Simulation summary

Q: What does PBEsol on HSE06 geometries give for a phosphorus–hydrogen defect pair (P(Si)–H(i)) in 4H-SiC (space group P63mc, no. 186) (4H polytype, charge +1, spin 1/2, on the hexagonal site of Si, about C3v symmetry, nucleus: C with 1 P at 1.77 Å and 3 Si at 1.92 to 1.93 Å, 1.77 Å from the atom with the most spin, mean of 3 alike) (remark: this charge is never the stable one)?
A: The carbon-13 contact hyperfine coupling is 14.6 MHz, the ¹³C anisotropic hyperfine parameter b (A∥ = a + 2b) is 4.66 MHz and the spin density integrated over the atom's Voronoi cell is 0.049 electrons.

Q: What does PBEsol on HSE06 geometries give for As on C's site in C (space group Fd-3m) (charge 0, spin 1/2, about C3v symmetry, nucleus: C with 4 C at 1.54 Å, 4.64 Å from the atom with the most spin, mean of 3 alike) (remark: the cell is far too small for this state)?
A: The carbon-13 contact hyperfine coupling is 32.7 MHz, the ¹³C anisotropic hyperfine parameter b (A∥ = a + 2b) is 0.20 MHz and the spin density integrated over the atom's Voronoi cell is 0.006 electrons.

Q: What does DD-PBE0 on HSE06 geometries give for C on O's site next to a vacancy of O in monoclinic ZrO2 (space group P21/c) (charge +1, spin 1/2, on the O site with 4 Zr at a mean 2.21 Å and the O site with 3 Zr at a mean 2.09 Å, about C1 symmetry, nucleus: C with 4 Zr at 2.14 to 2.39 Å, part of the defect and with the most spin) (remark: this charge is never the stable one)?
A: The carbon-13 contact hyperfine coupling is 26.6 MHz, the ¹³C anisotropic hyperfine parameter b (A∥ = a + 2b) is 57.1 MHz and the spin density integrated over the atom's Voronoi cell is 0.684 electrons.

Q: What does HSE give for a carbon–antimony defect pair (C(Si)–Sb(Si)) in diamond cubic Si (space group Fd-3m, no. 227) (charge 0, spin 1/2, about C3v symmetry, nucleus: C with 3 Si at 1.94 Å and 1 Sb at 2.58 Å, part of the defect and with the most spin)?
A: The carbon-13 contact hyperfine coupling is 180 MHz, the ¹³C anisotropic hyperfine parameter b (A∥ = a + 2b) is 26.0 MHz, the spin density integrated over the atom's Voronoi cell is 0.311 electrons, the atomic s spin population ρ_s (PAW sphere) is 0.029 electrons and the p contribution to the site's PAW-sphere spin magnetisation is 0.154 electrons.